transition-state theory with Eckart tunneling on PBE0-D3(BJ)//ωB97X-D3(BJ) run on gas-phase abstraction Ti(N(CH3)2)2Cl2 + CH3 → Ti(N(CH3)2)2Cl + CH3Cl (remark: not checked against measurements) finished: log10 of the rate constant in cm³ molecule⁻¹ s⁻¹ (100 °C, high-pressure limit) = -23.1, log10 of the rate constant in cm³ molecule⁻¹ s⁻¹ (200 °C, high-pressure limit) = -21.1, log10 of the rate constant in cm³ molecule⁻¹ s⁻¹ (300 °C, high-pressure limit) = -19.7, log10 of the rate constant in cm³ molecule⁻¹ s⁻¹ (400 °C, high-pressure limit) = -18.8